DFT results

m-hafnium(IV) oxide, Lu<sub>Hf</sub>-Nb<sub>Hf</sub> associate, charge +1, spin 1/2, about C1 symmetry, nucleus: Hf with 7 O at 2.06 to 2.18 Å, 2.16 Å from the atom with the most spin | r²SCAN on HSE06 geometries | Voronoi atomic spin population ρ -0.014 electrons
4H-carborundum, B<sub>C</sub>-Sc<sub>Si</sub> associate, 4H polytype, charge -1, spin 1/2, on the hexagonal site of C and the quasi-cubic site of Si, about Cs symmetry, nucleus: Si with 3 C at 1.88 to 1.89 Å and 1 B at 1.91 Å, 1.91 Å from the atom with the most spin | r²SCAN on HSE06 geometries | Voronoi atomic spin population ρ 0.017 electrons